Simulation summary

compound & symmetry & system & method & remark & result \\
\hline
CdSnAsSb & R3m & (11-20) surface, 6.7 Å film & PBEsol & - & density of states N(E) averaged over approximately EF ± 0.2 eV 0.363 states/eV per atom \\
La2PdGa(110) surface & P4/mmm & 10.3 Å thick film & PBEsol & - & workfunction 2.74 eV \\
ordered TiIn0.5Al0.5(110) surface & P4/mmm & 4.1 Å thick film & r2SCAN & - & mean NN distance 2.794 Å; slab thickness d between the centres of the outermost atoms 2.333 Å; minimum atomic pair distance r_min 2.730 Å \\
BaPtIn5 & P4/mmm & neutral Ba vacancy, 28-atom cell, from the pure elements & HSE06 & doubtful: it includes the strain energy of another functional's geometry & E_form 2.16 eV \\
ThRh2B2C & I4/mmm & (100) surface, 3.8 Å film & HSE06 & doubtful: it includes the strain energy of another functional's geometry & E_surf 2.19 J/m² \\
niobium monosulfide & P3m1 & - & AM05 & - & density of states N(E) averaged over approximately EF ± 0.4 eV 0.596 states/eV per atom \\
Rb3Lu2ScPo6 & C2/m & - & r2SCAN & - & formation energy from the elements -1.27 eV atom⁻¹ \\
Re3Ru & Imm2 & - & SevenNet-0 (machine-learned potential) & - & V/N 14.8 Å³ per atom \\